DFT results

| compound | case | method | remark | result |
|---|---|---|---|---|
| clean Cu(111) surface | Cl atom (in Cl2HSi; bonded to Si; one of 2 alike) of reacted SiHCl3 (split into Cl2HSi (on Cu) and Cl (on Cu)), adsorption density 1.14 nm⁻² | PBEsol ΔSCF on r²SCAN+rVV10 geometries | its lab check passed, but had no case like this; other products may be lower | Cl 2p3/2 core-level binding energy relative to E_F (calibrated against one experimental peak) 198.94 eV |
| clean m-HfO₂(1̄11) | Cl atom (bonded to Hf of the surface) of reacted Si2Cl6 (split into Cl4Si2 (on Hf and O) and 2 × Cl (on Hf)), adsorption density 0.76 nm⁻² | PBEsol ΔSCF on r²SCAN+rVV10 geometries | its lab check passed, but had no case like this; other products may be lower | chlorine 2p3/2 ionisation energy referred to the adsorbate-free surface's vacuum level after calibration against a single measured line 203.14 eV |
| clean Ir(111) surface | Cl atom (in Cl3Hf; bonded to Hf, and to Ir of the surface) of the adsorbed product of the step HfCl4 → HfCl3* + Cl*, adsorption density 0.98 nm⁻² | PBEsol ΔSCF on r²SCAN+rVV10 geometries | its lab check passed, but had no case like this; the product may have lower forms | Cl 2p3/2 core-level binding energy relative to E_F (calibrated against one experimental peak) 198.75 eV |
| clean Ru(0001) surface | Cl atom (in Cl4Ta; bonded to Ta, and to Ru of the surface; one of 3 alike) of the adsorbed product of the step TaCl5 → TaCl4* + Cl*, adsorption density 0.99 nm⁻² | PBEsol ΔSCF on r²SCAN+rVV10 geometries | its lab check passed, but had no case like this; the product may have lower forms | Cl 2p3/2 core-level binding energy relative to E_F (calibrated against one experimental peak) 198.88 eV |
| Si₃N₄(0001) (β phase, NH₂: 6.0 nm⁻², NH: 6.0 nm⁻²) | Cl atom (in Cl3Zr; bonded to Zr) of the adsorbed product of the step N-H* + ZrCl4 → N-ZrCl3* + HCl, adsorption density 0.67 nm⁻² | r²SCAN ΔSCF on r²SCAN+rVV10 geometries | its lab check passed, but had no case like this; the product may have lower forms | chlorine 2p3/2 ionisation energy referred to the adsorbate-free surface's vacuum level after calibration against a single measured line 202.04 eV |
| fluorinated wurtzite ZnO(10-10), with 11.9 F per nm² | Cl atom (in Cl3Hf; bonded to Hf) of reacted HfCl4 (split into Cl3Hf (on F, O and Zn) and Cl (on Zn)), coverage 0.75 per nm² | HSE06 ΔSCF on r²SCAN+rVV10 geometries | its lab check passed, but had no case like this; the surface is metastable, as it has a lower form; other products may be lower | chlorine 2p3/2 ionisation energy referred to the adsorbate-free surface's vacuum level after calibration against a single measured line 205.24 eV |
| clean (0001)-oriented α-Al₂O₃ surface | Cl atom (bonded to Si, and to Al of the surface) of intact adsorbed SiHCl3, adsorption density 0.73 nm⁻² | HSE06 ΔSCF on r²SCAN+rVV10 geometries | its lab check passed, but had no case like this; at best metastable, as a reacted form is lower; a bond of the surface opens | chlorine 2p3/2 ionisation energy referred to the adsorbate-free surface's vacuum level after calibration against a single measured line 204.92 eV |
| clean Mo(110) surface | Cl atom (bonded to 3 Mo of the surface; one of 4 alike) of reacted MoCl5 (split into ClMo (on Mo) and 4 × Cl (on Mo)), adsorption density 0.89 nm⁻² | PBEsol ΔSCF on r²SCAN+rVV10 geometries | its lab check passed, but had no case like this; other products may be lower | Cl 2p3/2 core-level binding energy relative to E_F (calibrated against one experimental peak) 199.45 eV |
| bare Co(0001) | Cl atom (in Cl2Si; bonded to Si, and to Co of the surface) of reacted Si2Cl6 (split into Cl3Si2 (on Co) and 3 × Cl (on Co)), coverage 1.19 per nm² | r²SCAN ΔSCF on r²SCAN+rVV10 geometries | its lab check passed, but had no case like this; other products may be lower | Cl 2p3/2 core-level binding energy relative to E_F (calibrated against one experimental peak) 198.91 eV |
| bare Si(100) p(2×2) surface with tilted dimers | Cl atom (bonded to P; one of 3 alike) of intact adsorbed PCl3, adsorption density 0.85 nm⁻² | HSE06 ΔSCF on r²SCAN+rVV10 geometries | its lab check passed, but had no case like this; at best metastable, as a reacted form is lower; less sure, as electrons probably drifted into a level that the hole pulls down | chlorine 2p3/2 ionisation energy referred to the adsorbate-free surface's vacuum level after calibration against a single measured line 205.32 eV |
| bare NiAl(110) | Cl atom (bonded to Al and 2 Ni of the surface) of reacted SOCl2 (split into OS (on Al and Ni) and 2 × Cl (on Al and Ni)), coverage 1.08 per nm² | RPBE ΔSCF on r²SCAN+rVV10 geometries | its lab check passed, but had no case like this; other products may be lower | Cl 2p3/2 core-level binding energy relative to E_F (calibrated against one experimental peak) 198.89 eV |
| Si-terminated bare CoSi₂(111) surface (outermost trilayer Si-Co-Si) | Cl atom (bonded to Si and Co of the surface) of reacted GeCl4 (split into Cl3Ge (on Co and Si) and Cl (on Co and Si)), adsorption density 0.91 nm⁻² | PBEsol ΔSCF on r²SCAN+rVV10 geometries | its lab check passed, but had no case like this; other products may be lower | Cl 2p3/2 core-level binding energy relative to E_F (calibrated against one experimental peak) 198.90 eV |
| clean (010)-oriented NiSi surface (Pnma convention, b shorter than a and c) | Cl atom (bonded to Si of the surface; one of 2 alike) of reacted SOCl2 (split into OS (on Ni and Si) and 2 × Cl (on Si)), adsorption density 0.89 nm⁻² | r²SCAN ΔSCF on r²SCAN+rVV10 geometries | its lab check passed, but had no case like this; the thin slab distorts; the surface is metastable, as it has a lower form; other products may be lower | Cl 2p3/2 core-level binding energy relative to E_F (calibrated against one experimental peak) 198.43 eV |
| α-cristobalite SiO2(101) with 4.9 single silanols per nm² | Cl atom (in C3H7ClSi; bonded to Si; accepting an H bond from O) of the adsorbed product of the step O-Si(nPr)Cl2* + H → O-Si(nPr)Cl* + HCl (earlier: Si(nPr)Cl3 binds at O-H and loses Cl as HCl), coverage 0.61 per nm² | PBEsol ΔSCF on r²SCAN+rVV10 geometries | its lab check passed, but had no case like this; the product may have lower forms | chlorine 2p3/2 ionisation energy referred to the adsorbate-free surface's vacuum level after calibration against a single measured line 205.43 eV |
| pristine surface of amorphous InGaZnO₄ | Cl atom (bonded to Si, and to Zn of the surface) of intact adsorbed SiCl4, adsorption density 0.86 nm⁻² | HSE06 ΔSCF on r²SCAN+rVV10 geometries | its lab check passed, but had no case like this; one small patch, and a learned potential made the glass; at best metastable, as a reacted form is lower | chlorine 2p3/2 ionisation energy referred to the adsorbate-free surface's vacuum level after calibration against a single measured line 205.64 eV |
| clean W(110) surface | Cl atom (in Cl2MoO; bonded to Mo, and to W of the surface) of the adsorbed product of the step MoO2Cl2 → MoOCl2* + O*, adsorption density 0.88 nm⁻² | RPBE ΔSCF on r²SCAN+rVV10 geometries | its lab check passed, but had no case like this; the product may have lower forms | Cl 2p3/2 core-level binding energy relative to E_F (calibrated against one experimental peak) 198.68 eV |
| bare C54-phase TiSi₂(001) | Cl atom (bonded to Si, and to Ti of the surface) of intact adsorbed SiMe3Cl, adsorption density 0.64 nm⁻² | r²SCAN ΔSCF on r²SCAN+rVV10 geometries | its lab check passed, but had no case like this; the thin slab distorts; the surface is metastable, as it has a lower form; at best metastable, as a reacted form is lower | Cl 2p3/2 core-level binding energy relative to E_F (calibrated against one experimental peak) 200.79 eV |
| bare Rh(111) | Cl atom (bonded to Hf, and to Rh of the surface; one of 3 alike) of intact adsorbed HfCl4, coverage 1.01 per nm² | RPBE ΔSCF on r²SCAN+rVV10 geometries | its lab check passed, but had no case like this | Cl 2p3/2 core-level binding energy relative to E_F (calibrated against one experimental peak) 198.41 eV |
| gaseous trichlorooxovanadium (VOCl3) | Cl atom (bonded to V; one of 3 alike), isolated, in vacuum | HSE06 ΔSCF on r²SCAN+rVV10 geometries | its lab check passed, but lacked some of these elements | Cl 2p3/2 BE (vs. E_vac, one-point calibration to experiment) 206.26 eV; Cl 2p3/2 core-level shift with respect to H-bound Cl in gaseous HCl -1.13 eV |
| pristine TiN(100) | Cl atom (bonded to Ti of the surface) of the adsorbed product of the step MoO2Cl2 → MoO2Cl* + Cl*, adsorption density 0.86 nm⁻² | r²SCAN ΔSCF on r²SCAN+rVV10 geometries | its lab check passed, but had no case like this; the product may have lower forms | Cl 2p3/2 core-level binding energy relative to E_F (calibrated against one experimental peak) 198.03 eV |
| Si0.5Ge0.5(100), with OH on each dimer's Si and H on its Ge, on alternate sides of the row | Cl atom (in ClMoO2; bonded to Mo) of the adsorbed product of the step O-H* + MoO2Cl2 → O-MoO2Cl* + HCl, coverage 0.82 per nm² | r²SCAN ΔSCF on r²SCAN+rVV10 geometries | its lab check passed, but had no case like this; one random arrangement of the alloy; the product may have lower forms; less sure, as electrons probably drifted into a level that the hole pulls down | chlorine 2p3/2 ionisation energy referred to the adsorbate-free surface's vacuum level after calibration against a single measured line 204.26 eV |
| pristine AlN(101̄0) | Cl atom (in ClMoO2; bonded to Mo) of the adsorbed product of the step MoO2Cl2 → MoO2Cl* + Cl*, adsorption density 1.08 nm⁻² | PBEsol ΔSCF on r²SCAN+rVV10 geometries | its lab check passed, but had no case like this; the product may have lower forms | chlorine 2p3/2 ionisation energy referred to the adsorbate-free surface's vacuum level after calibration against a single measured line 203.70 eV |
| all-amorphous SiO₂-on-InGaZnO₄ stack | added Cl atom (bonded to 1 Si at 2.14 Å and 1 Ga at 2.57 Å with an angle of 112°; 0.6 Å into the amorphous InGaZnO4 from the interface) at an O vacancy with added Cl (charge +1; 0.6 Å into the amorphous InGaZnO4 from the interface) in a stack | PBEsol ΔSCF on HSE06 geometries | atoms' shifts narrowly missed their lab check; one small model of the interface; includes a wider rearrangement of the stack | Cl 2p3/2 core-level binding energy referenced to the a-InGaZnO₄ VBM (calibrated against one experimental line) 198.18 eV |